{"formula": "orthorhombic BaAg2Se2", "sg": "No. 62", "xc": "r2SCAN+rVV10", "rms displacement u_rms of Se along [100] at T = 298 K [Å]": 0.132, "rms vibrational amplitude of Se in the b direction at 298 K [Å]": 0.124, "√⟨u_c²⟩ of Se at 298 K [Å]": 0.109}
{"formula": "orthorhombic ZnCoPdO4", "sg": "No. 74", "xc": "r2SCAN+U", "rms displacement u_rms of Zn along [100] at T = 298 K [Å]": 0.086, "rms vibrational amplitude of Zn in the b direction at 298 K [Å]": 0.072, "√⟨u_c²⟩ of Zn at 298 K [Å]": 0.076, "rms displacement u_rms of Co along [100] at T = 298 K [Å]": 0.073, "rms vibrational amplitude of Co in the b direction at 298 K [Å]": 0.071, "√⟨u_c²⟩ of Co at 298 K [Å]": 0.073}
{"formula": "wurtzite-derived Mg2PN3", "xc": "r²SCAN", "rms displacement u_rms of N along [100] at T = 298 K [Å]": 0.068, "rms vibrational amplitude of N in the b direction at 298 K [Å]": 0.065, "√⟨u_c²⟩ of N at 298 K [Å]": 0.072}
{"formula": "tetragonal Sr2Mn2OSe2F2", "sg": "No. 139", "xc": "r²SCAN", "√⟨u_c²⟩ of Se at 298 K [Å]": 0.091, "root-mean-square displacement of selenium perpendicular to the c axis at 298 K [Å]": 0.100, "√⟨u_c²⟩ of F at 298 K [Å]": 0.116, "root-mean-square displacement of fluorine perpendicular to the c axis at 298 K [Å]": 0.098}
{"formula": "orthorhombic CsYZnSe3", "sg": "No. 63", "xc": "r2SCAN+rVV10", "rms displacement u_rms of Zn along [100] at T = 298 K [Å]": 0.114, "rms vibrational amplitude of Zn in the b direction at 298 K [Å]": 0.132, "√⟨u_c²⟩ of Zn at 298 K [Å]": 0.101, "rms displacement u_rms of Se along [100] at T = 298 K [Å]": 0.100, "rms vibrational amplitude of Se in the b direction at 298 K [Å]": 0.111, "√⟨u_c²⟩ of Se at 298 K [Å]": 0.101}
{"formula": "rhombohedral Hf5Ga2C3", "sg": "No. 166", "xc": "r²SCAN", "√⟨u_c²⟩ of Hf at 298 K [Å]": 0.054, "root-mean-square displacement of hafnium perpendicular to the c axis at 298 K [Å]": 0.051, "√⟨u_c²⟩ of Ga at 298 K [Å]": 0.059, "root-mean-square displacement of gallium perpendicular to the c axis at 298 K [Å]": 0.122, "√⟨u_c²⟩ of C at 298 K [Å]": 0.066, "root-mean-square displacement of carbon perpendicular to the c axis at 298 K [Å]": 0.059}
{"formula": "tetragonal CaCu4P2", "sg": "No. 136", "xc": "r²SCAN", "√⟨u_c²⟩ of Ca at 298 K [Å]": 0.078, "root-mean-square displacement of calcium perpendicular to the c axis at 298 K [Å]": 0.077, "√⟨u_c²⟩ of Cu at 298 K [Å]": 0.092, "root-mean-square displacement of copper perpendicular to the c axis at 298 K [Å]": 0.091, "√⟨u_c²⟩ of P at 298 K [Å]": 0.070, "root-mean-square displacement of phosphorus perpendicular to the c axis at 298 K [Å]": 0.078}
{"formula": "orthorhombic SiSeS", "sg": "No. 65", "xc": "r2SCAN+rVV10", "rms displacement u_rms of S along [100] at T = 298 K [Å]": 0.141, "rms vibrational amplitude of S in the b direction at 298 K [Å]": 0.147, "√⟨u_c²⟩ of S at 298 K [Å]": 0.139}